Compound & System & Functional & Remark & Result \\
\hline
slab model of the orthorhombic Pca21 HfO₂ (110) surface (free-standing, 8 cation layers) & polar along c, peroxide formed by adding 1 O to each face of the 36 Å² cell & one-shot HSE06 on r2SCAN+rVV10 orbitals and geometries & not checked against measurements & surface energy γ (mean of both faces, relative to the crystal and free O2 at 0 K) 1.73 J/m²; E_rel w.r.t. monoclinic P21/c bulk and O₂(g) at 0 K 564.7 meV per cation; energy of the parent bulk crystal relative to the bulk monoclinic (P21/c) phase 71.9 meV per cation; ΔE_rxn for bare film + O₂ → surface peroxide, per O added (negative if exothermic) 0.135 eV; ionization energy shift with respect to the bare film (referenced to the bulk band edge, average of both faces) 1.41 eV \\
slab model of the orthorhombic Pca21 ZrO₂ (110) surface (free-standing, 7 cation layers) & polar axis along c, clean surfaces & LDA on r2SCAN+rVV10 geometries & not checked against measurements & surface energy γ (mean of both faces) 1.84 J/m²; relative energy ΔE referenced to monoclinic P21/c bulk 650.8 meV per cation; energy of the parent bulk crystal relative to the bulk monoclinic (P21/c) phase 40.1 meV per cation; size of the vacuum-level shift from one face to the other 0.14 eV \\
slab model of the tetragonal Hf₀.₅Zr₀.₅O₂ (101) surface (P42/nmc, free-standing, 2 cation layers) & cations ordered in alternating Hf and Zr planes, 4 H₂O added to each face of the 45 Å² surface cell, Miller indices for a 3.6 × 3.6 × 5.2 Å cell & LDA on r2SCAN+rVV10 geometries & the same calculation in r2SCAN+rVV10 missed its lab check & surface energy γ (mean of both faces, relative to the crystal and free H2O at 0 K) -0.67 J/m²; mean H₂O uptake energy per molecule, relative to the adsorbate-free film (negative if downhill) -1.449 eV \\